Simulation summary

At the r2SCAN level, Mg2CdZnO4 (space group I-42m) shows a calculated smallest direct gap of 1.90 eV. According to HSE06, Sr4Bi6O19 (space group I23) has a calculated smallest direct gap of 1.53 eV. According to r2SCANh, Tl2Cu2SnTe4 (space group Fmm2) has a calculated smallest direct gap of 0.97 eV, a calculated Eg^SOC of 0.69 eV, a density ρ of 7.36 g/cm3 and an energy above the lowest-energy combination of other phases of 12 meV atom⁻¹. According to HSE06, Y6Bi17WO36 (space group P1) has a calculated smallest direct gap of 1.14 eV. At the HSE06 level, AcAs (space group Fm-3m) shows a calculated smallest direct gap of 0.70 eV. At the r2SCANh level, B1 magnesium selenide shows a calculated smallest direct gap of 3.97 eV, a calculated Eg^SOC of 2.86 eV, a density ρ of 4.20 g/cm3 and an energy above the lowest-energy combination of other phases of 11 meV atom⁻¹. Experiment gives it a density of 4.21 g/cm³ (rock salt). Experiment gives MgSe (zinc blende, F-43m) a band gap of 4.05 eV (300 K). At the HSE06 level, Sr2Bi2O5 (space group Pnma) shows a calculated smallest direct gap of 3.27 eV and a calculated Eg^SOC of 3.16 eV. At the HSE06 level, BiCd2AlO6 (space group R3) shows a calculated smallest direct gap of 2.27 eV. At the HSE06 level, BeTe (space group F-43m) shows a calculated smallest direct gap of 4.48 eV and a calculated Eg^SOC of 2.37 eV. Measurements on BeTe (F-43m) find a smallest direct gap of 4.2 eV and a band gap of 2.8 eV (zinc blende, 300 K, indirect, optical reflection). At the r2SCAN level, Ra3CaO4 (space group C2/m) shows a calculated smallest direct gap of 2.67 eV and a calculated Eg^SOC of 2.46 eV. At the HSE06 level, chalcopyrite cadmium tin diphosphide (space group I-42d) shows a calculated smallest direct gap of 1.20 eV and a calculated Eg^SOC of 1.19 eV. When it is measured, the band gap is 1.14 eV. According to HSE06, pyrochlore La2Ti2O7 (space group Fd-3m) has a calculated smallest direct gap of 4.43 eV. Measurements on La2Ti2O7 (monoclinic perovskite, P21) find a band gap of 3.8 eV. At the r2SCAN level, RbCu3O2 (space group P-3m1) shows a calculated smallest direct gap of 1.69 eV. At the HSE06 level, Cu2SnSe2S (space group Cc) shows a calculated smallest direct gap of 0.31 eV and a calculated Eg^SOC of 0.27 eV. According to r2SCANh, ZnAlON (space group Pmc21) has a calculated smallest direct gap of 3.73 eV, a density ρ of 4.64 g/cm3 and an energy above the lowest-energy combination of other phases of -10 meV atom⁻¹. According to HSE06, Ba3Ga2O6 (space group I4/mmm) has a calculated smallest direct gap of 2.99 eV, a calculated Eg^SOC of 2.46 eV, a density ρ of 6.36 g/cm3 and an energy above the lowest-energy combination of other phases of 95 meV atom⁻¹.